DFT results

Within RPBE-D3//r2SCAN+rVV10, Al(NMe2)3 adsorbed on α-quartz SiO2(0001) with 9.7 geminal silanols per nm² (molecular adsorption, coverage 0.70 nm⁻²) (remark: the same calculation in r2SCAN+rVV10 missed its lab check; counts from the monomer, though the vapour can be largely dimers; at best metastable, as a reacted form is lower in r2SCAN+rVV10) is found to have an adsorption energy (negative if bound) of -0.36 eV.
an unsupported (011) nanosheet comprising 10 cationic layers of orthorhombic Pca21-HfO2 (polar c axis, bare surfaces) was studied in one-shot HSE06 on r2SCAN+rVV10 orbitals and geometries (remark: not checked against measurements; it may have no barrier to the lower form; only metastable; the k-mesh can miss a band edge), where its ionisation energy (polarization's positive face) equals 4.14 eV, its ionisation energy (polarization's negative face) equals 7.07 eV, its electron affinity (polarization's positive face) equals 1.46 eV, its electron affinity (polarization's negative face) equals 4.39 eV and its calculated band gap (counting any surface states) equals 2.68 eV.